FeScGe (I4/mmm) (ferromagnetic order) was studied in r²SCAN (remark: doubtful: it relaxed to a cell whose proportions differ from the given one's by over 8%), where its magnetization M equals 0.77 μ_B/atom.
Al3MnY3SiGe (P-6) (↑↓↑↓ spin stacking of (10-10) planes) was studied in HSE (remark: doubtful: it includes the strain energy of another functional's geometry), where its E − EFM (FM-initialized reference) equals -3.76 meV per Mn atom.
PtSrBr6 (R-3) was studied in PET-OMat-S (machine-learned potential), where its cell volume per atom equals 32.2 A^3/atom.
UO2Br (Cmcm) (+0.8% strain applied along the [100] axis) was studied in rVV10, where its largest Br–ligand distance in the first coordination shell equals 3.061 Å and its average lateral strain equals -0.123 %.
Within HSE, Mg2SnCd2Se5 (I4mm) (remark: doubtful: it includes the strain energy of another functional's geometry) is found to have a ΔHf of -0.84 eV atom⁻¹.
CuC2N3 (Cmcm) was studied in PBEsol+D3(BJ) (remark: doubtful: it includes the strain energy of another functional's geometry), where its ΔHf equals 0.46 eV atom⁻¹.
Ga2Zn2N2SO (Pm) was studied in GGA-PBEsol (remark: doubtful: the gap is so narrow that the bands may be inverted), where its effective mass of electrons equals 0.12 mₑ.
Within HSE12s, Ca2NF (Fd-3m) is found to have a calculated band gap of 2.95 eV.
Al8Pt4RhIr (P2/m) was studied in HSE, where its cell volume per atom equals 15.0 A^3/atom.
Within MACE-MPA-0 (machine-learned potential), PtAg4 (R-3m) is found to have a lowest optical-branch frequency at the BZ center (negative for an imaginary mode) of 35.65 cm⁻¹.
Within HSE, CaNaAuGeS4 (C2) is found to have an effective mass of electrons of 0.59 mₑ.
InAgOS (P21/c) was studied in GW (G0W0 from r2SCAN), where its strong-absorption edge at α = 10 × 10⁴ cm⁻¹ equals 2.822 eV, its reflectance (589 nm) equals 21.22 %, its index of refraction at 589 nm equals 2.658, its extinction coefficient κ (λ = 589 nm) equals 0.341, its index of refraction at 193 nm equals 2.090 and its extinction coefficient κ (λ = 193 nm) equals 1.602.
Within r²SCAN, RhRuZr6 (I4/mmm) (ε_biax = -1.2% in the (001) plane) is found to have a cell volume per atom of 20.0 A^3/atom.
Within GGA-PBEsol, OsPt6Ni (P4/mmm) (remark: without LO-TO splitting) is found to have an ω_max(Γ) of 204 cm⁻¹.
Within r²SCAN, NbZrSc6 (Pmm2) is found to have a theoretical density of 4.058 g/cm3, a ⟨dNN⟩ of 3.124 Å, a unit-cell parameter a of 5.078 Å, a b of 6.478 Å, a unit-cell edge length c of 5.645 Å and an average distance from the Nb site to its 12 nearest neighbors of 3.177 Å.
Within MS2, Ti3Ru2Fe (P4/mmm) (at 3 GPa) is found to have a N(E) within ~0.2 eV of EF of 0.229 states/eV per atom.
Within r²SCAN, AgZn8 (I4/mmm) is found to have a theoretical density of 7.968 g/cm3, a ⟨dNN⟩ of 2.696 Å, a unit-cell parameter a of 8.260 Å, a unit-cell edge length c of 3.854 Å and an average distance from the Zn site to its 12 nearest neighbors of 2.740 Å.
Within HSE, ScY3O6 (R-3) (under an applied pressure of 4 GPa) is found to have a unit-cell parameter a of 9.354 Å, a unit-cell edge length c of 10.85 Å, a theoretical density of 4.942 g/cm3, a ⟨dNN⟩ of 2.133 Å, a d_min(Sc–first shell) of 2.087 Å and a largest Sc–ligand distance in the first coordination shell of 2.124 Å.
Within GGA-PBEsol, NaLaTi2O6 (P4/mmm) (+2% biaxial strain in the (100) plane) (remark: doubtful) is found to have an effective mass of electrons of 0.61 mₑ.
Within PBEsol+U, a sheet of CrOCl (chromium(III) oxychloride) is found to have a magnetization M of 1.00 μ_B/atom.
Sc3Ca2S6 (C2/m) was studied in HISS, where its cell volume per atom equals 21.3 A^3/atom.
Within r²SCAN, Ni2Ru5Ge4 (P3m1) is found to have a ΔHf of -0.07 eV atom⁻¹.
Within MS1, Al2Zn2N2SO (Pm) is found to have an effective mass of electrons of 0.26 mₑ.
Within HSE, Ti3GaC (Pm-3m) is found to have a cell volume per atom of 14.1 A^3/atom.
Bi3CoRh4La2 (P-4m2) was studied in r²SCAN, where its theoretical density equals 10.37 g/cm3, its ⟨dNN⟩ equals 2.794 Å, its unit-cell parameter a equals 4.473 Å, its unit-cell edge length c equals 11.01 Å and its average distance from the Co site to its 4 nearest neighbors equals 2.617 Å.
Within revTPSS, Pb2Sr2NaB3N6 (Fmmm) is found to have an effective mass of electrons of 0.48 mₑ.
Sn4S6SeTe (R3m) (applied [11-20]–[0001] shear of +1.8%) was studied in WC, where its calculated band gap equals 0.30 eV.
Within HSE, MgScS2 (R-3m) is found to have a B0 of 92 GPa.
CdPb3S2Se2 (R3m) (ε_biax = -1.5% in the (11-20) plane) was studied in vdW-DF-cx, where its calculated band gap equals 0.53 eV.
Within GGA-PBEsol, Ag4Mg2Eu (I4/mmm) is found to have a N(E) within ~0.2 eV of EF of 0.932 states/eV per atom, a DOS spin polarization near EF of 63.03 % and a largest atomic spin magnetic moment of 6.540 Bohr magnetons.
CoNi5 (C2/m) (+2% biaxial strain in the (001) plane) was studied in MEAM (force field), where its strain energy equals 10.12 meV/atom and its ⟨σ∥⟩ (tension positive) equals 6.986 GPa.
AgIr7 (Fm-3m) was studied in RPA@r2SCAN, where its ΔHf equals 0.21 eV atom⁻¹.